monoclinic Pd8Au2In (space group C2/m) | r²SCAN | palladium 4d occupation number per atom 9.4 | occupied Pd 4d band center relative to the Fermi level -2.28 eV | gold 5d occupation number per atom 9.7 | occupied Au 5d band center relative to the Fermi level -3.95 eV | indium 5s occupation number per atom 1.1 | occupied In 5s band center relative to the Fermi level -6.32 eV
C13H15ClMoO3 (space group P-1) | r²SCAN+rVV10 | oxygen 2p occupation number per atom 4.4 | centroid of the occupied O 2p PDOS (E_VBM = 0) -6.44 eV | chlorine 3p occupation number per atom 5.5 | centroid of the occupied Cl 3p PDOS (E_VBM = 0) -1.99 eV
orthorhombic Ni2Al (space group Pnma) | r²SCAN | nickel 3d occupation number per atom 8.9 | occupied Ni 3d band center relative to the Fermi level -2.01 eV | aluminum 3p occupation number per atom 2.4 | occupied Al 3p band center relative to the Fermi level -4.26 eV
orthorhombic Pd14PtBi (space group Amm2) | r²SCAN | bismuth 6p occupation number per atom 2.9 | occupied Bi 6p band center relative to the Fermi level -4.92 eV
tetragonal TaNb2Ga2 (space group P4/mbm) | r²SCAN | tantalum 5d occupation number per atom 3.9 | occupied Ta 5d band center relative to the Fermi level -1.76 eV | niobium 4d occupation number per atom 4.3 | occupied Nb 4d band center relative to the Fermi level -2.01 eV | gallium 4s occupation number per atom 1.0 | occupied Ga 4s band center relative to the Fermi level -7.24 eV
rhombohedral YIn2CrS6 (space group R3) | r²SCAN | yttrium 4d occupation number per atom 1.7 | indium 5s occupation number per atom 0.9 | centroid of the occupied In 5s PDOS (E_VBM = 0) -5.82 eV | indium 5p occupation number per atom 1.5 | chromium 3d occupation number per atom 4.6 | centroid of the occupied Cr 3d PDOS (E_VBM = 0) -1.80 eV
BaY2Pt9 (space group R-3m) | r²SCAN | barium 5p occupation number per atom 6.0 | occupied Ba 5p band center relative to the Fermi level -12.85 eV | yttrium 4d occupation number per atom 2.0 | occupied Y 4d band center relative to the Fermi level -3.37 eV | platinum 5d occupation number per atom 9.0 | occupied Pt 5d band center relative to the Fermi level -3.35 eV
C5H5AgN2O2 (space group P21/c) | r²SCAN+rVV10 | silver 4d occupation number per atom 9.8 | centroid of the occupied Ag 4d PDOS (E_VBM = 0) -1.97 eV | carbon 2p occupation number per atom 2.6 | centroid of the occupied C 2p PDOS (E_VBM = 0) -5.84 eV | oxygen 2p occupation number per atom 4.7 | centroid of the occupied O 2p PDOS (E_VBM = 0) -3.73 eV
tetragonal GdZrSb (space group I4/mmm) | r²SCAN+rVV10 | gadolinium 5d occupation number per atom 2.3 | occupied Gd 5d band center relative to the Fermi level -2.15 eV | gadolinium 4f occupation number per atom 7.0 | occupied Gd 4f band center relative to the Fermi level -5.68 eV | zirconium 4d occupation number per atom 3.2 | occupied Zr 4d band center relative to the Fermi level -1.50 eV
triclinic TlC6OF5 (space group P-1) | r²SCAN+rVV10 | oxygen 2p occupation number per atom 4.7 | centroid of the occupied O 2p PDOS (E_VBM = 0) -3.69 eV | fluorine 2p occupation number per atom 5.2 | centroid of the occupied F 2p PDOS (E_VBM = 0) -6.87 eV
Zr4C2BiS (space group P-6m2) | r²SCAN | bismuth 6p occupation number per atom 3.4 | occupied Bi 6p band center relative to the Fermi level -3.57 eV | sulfur 3p occupation number per atom 4.6 | occupied S 3p band center relative to the Fermi level -5.19 eV
monoclinic La2NIBr2 (space group C2/m) | r²SCAN+rVV10 | iodine 5p occupation number per atom 5.3 | centroid of the occupied I 5p PDOS (E_VBM = 0) -1.37 eV | bromine 4p occupation number per atom 5.3 | centroid of the occupied Br 4p PDOS (E_VBM = 0) -2.74 eV